formula; space group; system; experiment; functional; workfunction [eV]
(110) Al8Cu4Tb surface; I4/mmm; outermost layer half a plane of Al, subsurface TbCu2; -; DFT (r2SCAN); 3.96
(110) BiPd2La2 surface; P4/mbm; outermost layer Pd, subsurface La2Pd2; -; r2SCAN+rVV10; 3.85
Ca2Pd2Sb; C2/c; (110) surface, ending in Pd over Ca; -; DFT (r2SCAN); 3.62
(01-12) In2Ni3S2 shandite surface; -; outermost layer S, subsurface 2 Ni; -; DFT (r2SCAN); 5.31
(101) Au3LaSi surface; I4mm; outermost layer Au, subsurface La; -; DFT (r2SCAN); 4.15
(10-10) Ga3RhSc3Ge2 surface; P-62m; outermost layer Sc, subsurface Ge; -; DFT (r2SCAN); 3.59
(10-10) Ni4SrBaGe2 surface; P-6m2; outermost layer half a plane of Ge, subsurface SrNi2; -; DFT (r2SCAN); 3.91
(011) Ga3PtY4 surface; Imm2; outermost layer Y, subsurface Pt; -; DFT (r2SCAN); 3.23
(001) double perovskite IrYSr2O6 surface; P2_1/c; outermost layer 2 O, subsurface YIr; -; DFT (r2SCAN); 3.74
(001) AuAg3F12 surface; P-1; outermost layer F, subsurface F and F; -; DFT (r2SCAN); 8.59
(10-14) 57R-SiC surface; -; outermost layer Si (out of Si4C4), subsurface C (out of SiC), Si (out of SiC), half a plane of Si4C4, 2 C (out of SiC2), 2 Si, C, Si, half a plane of C, SiC (out of Si2C) and Si; SiC (hexagonal, P63mc): work function = 4.4 eV (300 K); DFT (r2SCAN); 4.77
(101) Ir3Rh surface; I4/mmm; outermost layer Ir, subsurface Ir and Ir; -; DFT (r2SCAN); 5.02
(10-1) SnIn4Co2Zr4 surface; P2/m; outermost layer In, subsurface In; -; DFT (r2SCAN); 4.52
(10-10) CuZr6As2 surface; P-62m; outermost layer Zr, subsurface As, Zr and Zr2Cu; -; DFT (r2SCAN); 3.67
(10-10) MgZn2-type Os2Dy surface; -; outermost layer Dy2Os, subsurface 2 Os; -; DFT (r2SCAN); 3.15
(010) Sc7AsS5 surface; Cmcm; outermost layer 2 Sc, subsurface 2 S; -; DFT (r2SCAN); 3.83
(001) CoFe3 surface; Immm; outermost layer FeCo, subsurface 2 Fe; -; DFT (r2SCAN); 4.94
(111) Mg2SrBa surface; Fm-3m; outermost layer half a plane of Sr, subsurface Mg; -; DFT (r2SCAN); 2.62
(001) YbCeSe3 surface; Cmcm; outermost layer Se, subsurface Yb; -; r2SCAN+rVV10; 5.12
(111) SnCu4Sc surface; F-43m; outermost layer 3 Cu, subsurface Sc; -; DFT (r2SCAN); 5.09
(100) rock-salt NpP surface; -; outermost layer NpP, subsurface NpP; -; DFT (r2SCAN); 3.35
(111) Heusler InAg2Y surface; -; outermost layer half a plane of Ag, subsurface In; -; DFT (r2SCAN); 4.12
(001) L10 AlTi surface; -; outermost layer Ti, subsurface Al; -; DFT (r2SCAN); 4.38
(0001) Hg5Te4Se surface; R3m; outermost layer Te, subsurface Hg, Te, Hg, Te, Hg and Te; -; r2SCAN+rVV10; 6.01